Crystal, Case, Method, Remark, Result
"Si(100)-(2×1), with one H on each dimer atom", "gain peak (mostly the antisymmetric deformation of CH3 bonded to N) in the infrared difference spectrum (after less before, reacting groups only, field normal to the surface, 20 cm-1 line width) of the step Si-H* + HfCp(NMe2)3 → Si-Hf(C5H5)(NMe2)2* + HNMe2, 1.2 nm² cell", r²SCAN+rVV10, the product may have lower forms, harmonic vibrational frequency 1498 cm⁻¹
amorphous SiO2 with 4.1 OH per nm², "band of the skeletal bend at CH bonded to two C and Hf (the lower in wavenumber of 2 such; 2 modes per cell) at the reacting site before the step O-H* + O-Hf(C5H5)(NMe2)2* → (O)2Hf(C5H5)(NMe2)* + HNMe2 (earlier: HfCp(NMe2)3 binds at O-H and loses NMe2 as HNMe2), 1.5 nm² cell", rev-vdW-DF2, "such values missed their lab check in r2SCAN+rVV10; one small patch, and a learned potential made the glass", intensity-weighted mean harmonic frequency 607 cm⁻¹